MoTe6W2 (space group Cmcm, no. 63) / r2SCAN+rVV10 / magnetic moment per atom: 0.00 μ_B/atom
Co6H (space group R-3) / r2SCAN meta-GGA / ΔH_f: 0.05 eV per atom
U2CuGa3 (space group Pmm2) / r2SCAN meta-GGA / atomic volume: 18.5 Å³/atom
BrCaCl2Rb (space group P4mm, no. 99) / HSE06 hybrid DFT / computed min. direct gap: 6.19 eV
Ag6Cs12F19 (space group P2_1/m, no. 11) / r2SCAN meta-GGA / density: 5.05 g cm⁻³ / decomposition energy (negative if stable): 44 meV per atom / crystal binding energy relative to isolated atoms: 3.41 eV per atom
CuLaSe2 (space group P2_1/c, no. 14) / DFT (PBE) / density: 6.35 g cm⁻³ / decomposition energy (negative if stable): -8 meV per atom / crystal binding energy relative to isolated atoms: 4.58 eV per atom; vs experimental value: density = 6.65 g/cm³ (monoclinic, X-ray)
CaLi (space group Cmcm, no. 63) / DFT (PBE) / density: 1.22 g cm⁻³ / decomposition energy (negative if stable): 43 meV per atom / crystal binding energy relative to isolated atoms: 1.73 eV per atom / N(E_F): 0.81 per eV per atom
K2Ni3Se4 (space group Fmmm, no. 69) / r2SCAN meta-GGA / magnetic moment per atom: 0.00 μ_B/atom